Simulation summary

1. NaSbTi2O6 (space group C2/m): r2SCAN hole mass (harmonic mean over directions) 1.208 m_e